praseodymium-doped HfO2, antipolar orthorhombic phase (Pbca), 6.25% of cation sites doped, 1.56% of oxygen sites vacant as compensation, zero stress, one Hf30Pr2O63 special quasirandom structure (SQS) | r²SCAN+rVV10 (remark: not checked against measurements; 4f levels left out) | calculated band gap Eg (counting any defect levels) 4.6 eV
In at the (20-21)[1-210] symmetric tilt grain boundary in hcp Ru, substituting for Ru 1.2 Å from the boundary plane, one solute atom per 0.72 nm² | r2SCAN (remark: this method missed its lab check) | segregation energy relative to a substitutional site in bulk Ru (negative = favorable segregation) -0.20 eV
Zn adatom on bare ZrN(100) | transition-state theory on rev-vdW-DF2 with r²SCAN+rVV10's prefactor (remark: the same calculation in r2SCAN+rVV10 missed its lab check on barriers; the program warned about an electronic state; only a scale, as the barrier is under 3 kT) | hop frequency per pathway in the easiest direction at 25 °C 1.3e+11 s⁻¹ | hop frequency per pathway in the easiest direction at 100 °C 2.3e+11 s⁻¹ | hop frequency per pathway in the easiest direction at 250 °C 4.3e+11 s⁻¹ | hop frequency per pathway in the easiest direction at 400 °C 6.1e+11 s⁻¹
baddeleyite (ZrO2), complex of a N dopant on an O site and a N dopant on an O site (N_O–N_O), charge +3, spin 1/2, on the O site with 3 Zr at a mean 2.09 Å and the O site with 3 Zr at a mean 2.09 Å, about C1 symmetry, nucleus: Zr with 5 O at 2.01 to 2.13 Å and 2 N at 2.30 to 2.36 Å, 2.3 Å from the atom with the most spin | r²SCAN on HSE06 geometries (remark: the isotropic part is numerically unsure by about 3 MHz; the isotropic part lacks core polarization; in a test radical the isotropic part was over 25% off the all-electron value) | isotropic ⁹¹Zr HFCC 19.9 MHz
extra carbon atom in an interstitial position near the SiO2/SiC(1-100) boundary (4H polytype), 0.6 Å into the amorphous SiO2 from interface 2, bonded to 1 O + 1 Si at charge +2, bonded to 3 Si at charge -2, Fermi level at the VBM of 4H-SiC, against graphite | r2SCAN (remark: one site in one model; not checked against measurements) | E_form(q = +2) 4.71 eV | E_form(q = +1) 3.94 eV | E_form(q = 0) 4.36 eV
O interstitial near where Al2O3 meets the (0001) face of GaN, 2.2 Å into the GaN from interface 1, the Ga face, (0001), of GaN against Al2O3, bonded to 4 Ga at charge +2, bonded to 3 Ga at charge -2 | TASK (remark: one site in one model; a metastable level in HSE06; the same calculation in HSE06 missed its lab check) | 0/-1 CTL relative to the GaN VBM 2.72 eV
amorphous organosilicate dielectric (SiCOH) containing one -CH3 group per silicon atom (simulated as Si22C22O33H66), one Kr atom | PBE0-D3(BJ) on r²SCAN+rVV10 geometries (remark: not checked against measurements; the glass is a bond-switching model) | ΔE_sol (free gas → lowest-energy site, negative if exothermic, median over 5 cells) -0.19 eV
isolated Ni adatom at the B-type step (triangular microfacet) on Co(0001) | RPBE | energy change for attachment to the step from the lower terrace, relative to the terrace site -0.580 eV
Mo [Im-3m], ordered alloy with niobium at a site fraction x = 1/16 on the molybdenum sublattice, Mo15Nb (Pm-3m), neutral cell, [100] uniaxial tension with lateral and shear stresses relaxed | r2SCAN (remark: not checked against measurements; earlier instabilities weren't tested; too small to tell from the k-mesh's error) | relative change in theoretical tensile strength σth vs. the pure host -1.7 %
gaseous PtF2, name: platinum difluoride | G0W0@ωB97X-D3(BJ)//ωB97X-D3(BJ) (remark: not checked against measurements) | binding energy of occupied level 1 counted down from the HOMO, degenerate levels counted once 11.2 eV | binding energy of occupied level 2 counted down from the HOMO, degenerate levels counted once 11.6 eV | binding energy of occupied level 3 counted down from the HOMO, degenerate levels counted once 12.1 eV | binding energy of occupied level 4 counted down from the HOMO, degenerate levels counted once 12.5 eV | binding energy of occupied level 5 counted down from the HOMO, degenerate levels counted once 13.1 eV | binding energy of occupied level 6 counted down from the HOMO, degenerate levels counted once 14.8 eV
Al1 N1, Zr dopant on an Al site (Zr_Al), charge -1, spin 1, about C3v symmetry, nucleus: Al with 4 N at 1.86 to 1.93 Å, 2.84 Å from the atom with the most spin, mean of 3 alike | r²SCAN on HSE06 geometries (remark: the isotropic part lacks core polarization) | ²⁷Al isotropic hyperfine coupling constant 1.94 MHz | b(²⁷Al) = (A∥ − A_iso)/2 0.73 MHz
bixbyite In2O3 [Ia-3], Cd dopant on an In site (Cd_In), C2 site of the In sublattice, net charge -1, ignoring scattering by free electrons and holes | HSE06 (partly with r²SCAN force constants) + T-matrix and Boltzmann transport (remark: the same calculation in r2SCAN missed its lab check on dopants that give free carriers; the defect's scattering is probably a little low) | defect density threshold for 10% suppression of κph at room temperature 3.6e+20 cm^-3
F_O in a-InGaZnO4, at an O site with original bond lengths of 1.83 and 1.85 Å (Ga–O) and 1.96 Å (Zn–O) | HSE06 (remark: a learned potential made the glass; not checked against measurements; one site in one model; includes a lasting rearrangement of the glass) | Fermi level, counted upwards from the conduction band minimum, at which the ion takes two electrons and parts into a neutral O vacancy and a distant ion (charge +1) 0.31 eV
As1 Ga1, complex of a N dopant on an As site and a Sn dopant on a Ga site (N_As–Sn_Ga), charge 0, spin 1/2, about C3v symmetry, nucleus: Sn with 1 N at 2.37 Å and 3 As at 2.67 to 2.68 Å, part of the defect, 2.37 Å from the atom with the most spin | HSE06 | net unpaired spin inside the atomic Voronoi polyhedron 0.196 electrons | Ns↑ − Ns↓ in the atom's PAW sphere 0.177 electrons | spin-up minus spin-down p occupation in the atom's PAW sphere 0.012 electrons | integrated d spin density inside the atomic PAW sphere 0.004 electrons | f component of the site's PAW-sphere spin magnetisation 0.004 electrons
an As dangling bond (backed by one Al, one Ga and one In) near the interface of Al2O3 on As-terminated In0.5Ga0.5As(001), 1.1 Å into the In0.5Ga0.5As from interface 1, the upper As-terminated (001) face of In0.5Ga0.5As against Al2O3, total charge 0, reaction: among the atoms of As• + NH3, a step that breaks As-As and N-H and forms As-H and As-N | RPBE (remark: one path at one site in one model; not checked against measurements) | ΔE = E_final − E_initial 0.74 eV
the reaction O3* → O2* + O* on Ir(211) precovered with 1.6 hfac per nm², 1.82 nm² cell, hfac: hexafluoroacetylacetonate | optB88-vdW//rev-vdW-DF2 (remark: the same calculation in rev-vdW-DF2 missed its lab check on clean surfaces' barriers; a stray imaginary mode, so a lower structure may lie near; no saddle was found on the path) | highest energy on the proposed pathway, referenced to products adsorbed on separate slabs 2.83 eV | E_max(proposed path) − E(gas-phase reactant) -3.62 eV
amorphous In-Zn oxide (In:Zn = 5:1), O atom (bonded to 3 In and 1 Zn; 3.67 Å from the defect) at an O vacancy holding one H (charge -1; as H on metal; the missing O was bonded to 3 In; nearest metals In at 1.7 Å, In at 2.0 Å, In at 2.3 Å, In at 2.9 Å and Zn at 3.4 Å) | r2SCAN (remark: not checked against measurements; a learned potential made the glass; the structure isn't a minimum in HSE06; it may ionize in a larger cell; metals trap two of the electrons, and in HSE06 such forms are almost never as stable as charge +1; without the cell's charged background, about 0.2 eV higher per unit of positive charge; with the core hole its sign may differ) | initial-state O 1s core-level binding energy shift relative to the O average in the defect-free film 0.24 eV | change in the atom's initial-state O 1s binding energy on introducing the defect 0.20 eV
rutile GeO2 [P42/mnm], Sb on Ge's site next to Si on Ge's site, charge +1, atom: Si with 6 O at 1.76 to 1.85 Å, part of the defect | r²SCAN ΔSCF (remark: such values missed their lab check; the frozen core may make Si's shifts 10 to 20% too large) | Si 2p core-level binding energy shift relative to substitutional Si on the Ge site in charge state 0 0.39 eV | Si 2p initial-state CLS vs. Si_Ge (q = 0) 0.38 eV | final-state component of the Si 2p CLS (vs. Si_Ge with q = 0) 0.01 eV
β-Ga₂O₃ [C2/m], technetium-for-gallium substitution, charge +2, spin 1, on the Ga site with 6 O at a mean 2.00 Å, about C1 symmetry, nucleus: Tc with 6 O at 1.84 to 2.05 Å, part of the defect and with the most spin | r²SCAN on HSE06 geometries (remark: transition-metal guests' couplings missed their lab check; the orbital term is left out, and may be large) | ⁹⁹Tc Fermi contact coupling -323 MHz | technetium-99 anisotropic hyperfine coupling b (A∥ = a + 2b) 57.9 MHz
amorphous indium-gallium oxide (2:1 In:Ga), In atom (bonded to 5 O; to 6 O without the defect; 2.72 Å from the defect) at two interstitial H from a split H2 (charge 0; as one H on metal and a hydroxyl; the metals nearest to either H are In at 1.8 Å, Ga at 2.6 Å, In at 2.7 Å, In at 2.7 Å and In at 2.8 Å) | HSE06 on r²SCAN geometries (remark: such values missed their lab check, which had only other elements; a learned potential made the glass) | ¹¹⁵In NQCC (C_Q) -343 MHz
polar o-phase (Pca21) ZrO2 (010) film with 6 layers of metal ions and vacuum on both sides, c-axis polarization, clean 2×1 cell, 2 substitutional Al on Zr and 1 O vacancy per 54 Å² cell, dopants at mid-thickness | r²SCAN+rVV10 (remark: not checked against measurements; the doped film is only metastable) | average bond-vector change from doping in the 1-from-surface cation layer, both-face mean 0.20 angstrom | average bond-vector change from doping in the 2-from-surface cation layer, both-face mean 0.45 angstrom | average bond-vector change from doping in the 3-from-surface cation layer, both-face mean 0.56 angstrom
amorphous Si44O66 cell representing SiOₓ at x = 1.5, reaction Si-Si + HCl → Si-Cl + H-Si of one molecule with one Si-Si bond, at a 2.31 Å bond chosen as representative, where the Si under attack is bound to 1 O and 3 Si and the departing Si to 3 O and 1 Si, the latter's back bonds at 105°, 111° and 116° to the bond | rev-vdW-DF2 on r²SCAN+rVV10 geometries (remark: not checked against measurements; the glass is a bond-switching model) | energy of the pre-reaction complex relative to the gas-phase molecule and the bare glass -0.25 eV
monoclinic HfO2, interstitial Rh atom (Rh_i), charge 0, spin 1/2, about C1 symmetry, nucleus: Hf with 7 O at 2.04 to 2.35 Å, 2.9 Å from the atom with the most spin | PBEsol on HSE06 geometries (remark: hardly checked against measurements for such a metal; this charge is never the stable one; the isotropic part lacks core polarization) | A_iso(¹⁷⁷Hf) -3.29 MHz | dipolar ¹⁷⁷Hf hyperfine coupling constant T (A∥ = a_iso + 2T) -0.16 MHz
TaI adsorbed on Al-terminated Al3Ta(110) precovered with 17.2 Al per nm², 1.4 nm² cell | rev-vdW-DF2 (remark: this method missed its lab check on clean surfaces; the surface itself rearranges; an adsorbed state may be short-lived) | formation energy referenced to solid Ta and gas-phase HI and H2 -0.16 eV | ΔΔE_ads vs. clean surface (positive = weaker binding) 0.08 eV